First-principles data

| crystal | symmetry | method | remark | E_mix (ref. SnO₂ and TiO₂, both Pa3̄) [meV per atom] |
|---|---|---|---|---|
| O₈Sn₃Ti | R3̄ | MACE-MPA-0 (machine-learned potential) | doubtful: the cell and its end members may not have kept one structure | 1.429 |